Simulation summary

Within PET-OMat-S (machine-learned potential), trigonal AuCu7In4 in P-3m1 is found to have a formation energy of 0.04 eV per atom.
Within TPSS, trigonal Au3In4Sn2 in P3m1 is found to have a formation energy of -0.16 eV per atom.
Within LDA, hexagonal ZnO in P63/mmc is found to have a formation energy of -1.36 eV per atom. Measurements on ZnO (zincite, P63mc) find a formation enthalpy of -348.28 kJ/mol (298 K).
Within PBEsol, tetragonal Cu3Au5 in I4/mmm is found to have a formation energy of -0.02 eV per atom.